Rh2TiNb3 in P4mm, #99, fixed Hf3TiRh2 cell by PET-OMat-S (machine-learned potential) (remark: without LO-TO splitting) => highest Γ-point phonon frequency 228 cm-1
InCuNiHf in F-43m, #216 by MS1 => density of states within about 0.2 eV of the Fermi energy 0.402 states/eV per atom, ⟨v_F⟩ 4.669 10⁵ m/s
NbW in Cmmm by r²SCAN => atomic volume 16.8 Å^3/atom
AgPd3Hf2 in P4mm, #99, +1% [001] uniaxial strain, lateral dimensions fixed by HSE06 (remark: without LO-TO splitting) => highest Γ-point phonon frequency 182 cm-1
discandium carbide in P-3m1, #164, biaxially strained by -0.5% in the (0001) plane by r²SCAN => atomic volume 17.9 Å^3/atom
S in Cmme, at 8 GPa by HSE06+D3 => theoretical minimum vertical band gap 0.992 eV
HgAg2GeS4 in I-42m, #121 by HSE12 => theoretical minimum vertical band gap 1.636 eV, reciprocal of the direction-averaged inverse hole effective mass 0.398 m0
hexagonal MnCoGe in P63/mmc by SevenNet-0 (machine-learned potential) => minimum optical phonon frequency ω_min at the Γ point (imaginary modes negative) -85.03 cm-1